| crystal | space group | system | theory | remark | magnetization M [μB/atom] | measured |
|---|---|---|---|---|---|---|
| SrNiP | P-6m2, no. 187 | on the lattice of SrPtP | HISS | doubtful | 0.06 | - |
| FePdRhGe | F-43m, no. 216 | - | LDA (VWN) | - | 0.78 | - |
| orthorhombic CuGeO3 | Pmma | - | PBEsol+D3(BJ) | not the ground state | 0.18 | - |
| Rb2VCl3F | Immm | - | PBEsol+U | not the ground state | 0.43 | - |
| FeCo4Mn | P6/mmm, no. 191 | +2.4% uniaxial strain along [0001] | DFT (LDA) | doubtful | 0.60 | - |
| Mn2InGa2 | Cmmm, no. 65 | - | DFT (LDA) | not the ground state | 1.21 | - |
| NiPtF6 | R-3, no. 148 | - | LAK | - | 0.25 | saturation moment per atom = 0.136 μB (LiSbF6 type, 4.2 K, magnetization vs 1/H) |
| CdHgMn2Te4 | P3m1, no. 156 | on the lattice of CdHgZn2Te4 | SCAN | - | 1.25 | - |
| θ-MnN | I4/mmm, no. 139 | -3% uniaxial strain along [110] | r²SCAN+rVV10 | - | 0.00 | - |
| FrMnBr2Cl | Cmcm, no. 63 | - | DFT-PBEsol | not the ground state | 1.00 | - |
| TiVZn4 | F-43m, no. 216 | - | DFT-HSE06 | not the ground state | 0.49 | - |
| Mg2Mn2Ti | I4/mmm | - | mBEEF | doubtful | 1.10 | - |
| HfVSe2Te2 | P2/m, no. 10 | on the lattice of HfZrSe2Te2 | HSE06+D3(BJ) | - | 0.23 | - |
| NbMn4Al | F-43m, no. 216 | - | DFT (LDA) | - | 0.00 | - |
| Rb3Cr3Se2S4 | P1, no. 1 | - | DFT-r2SCAN | - | 0.75 | - |
| RbScMnCl6 | P312, no. 149 | - | DFT-r2SCAN | - | 0.56 | - |